Computed values

4H-silicon carbide, complex formed by Si-site Sc and a C vacancy, 4H polytype, charge -2, spin 1/2, on the hexagonal site of C and the quasi-cubic site of Si, about Cs symmetry, nucleus: Sc with 4 C at 2.18 to 2.95 Å, part of the defect and with the most spin by HSE (remark: transition-metal guests' couplings missed their lab check) => isotropic component of the ⁴⁵Sc hyperfine interaction 18.0 MHz, anisotropic hyperfine constant b of ⁴⁵Sc (A∥ = a + 2b) 28.1 MHz
MgO (magnesium oxide) [Fm-3m], complex formed by Mg-site Sc and an O vacancy, charge 0, spin 1/2, about C2v symmetry, nucleus: Sc with 5 O at 2.13 to 2.25 Å, part of the defect and with the most spin by r2SCAN on HSE06 geometries (remark: transition-metal guests' couplings missed their lab check; the orbital term is left out, and may be large) => isotropic component of the ⁴⁵Sc hyperfine interaction 11.3 MHz, anisotropic hyperfine constant b of ⁴⁵Sc (A∥ = a + 2b) -32.0 MHz
monoclinic ZrO2 [P21/c], Sc on Zr's site next to a vacancy of O, charge +2, spin 1/2, on the O site with 3 Zr at a mean 2.09 Å, about C1 symmetry, nucleus: Sc with 6 O at 2.04 to 2.17 Å, part of the defect, 2.17 Å from the atom with the most spin by DD-PBE0 on HSE06 geometries (remark: transition-metal guests' couplings missed their lab check) => isotropic component of the ⁴⁵Sc hyperfine interaction -12.5 MHz, anisotropic hyperfine constant b of ⁴⁵Sc (A∥ = a + 2b) 1.63 MHz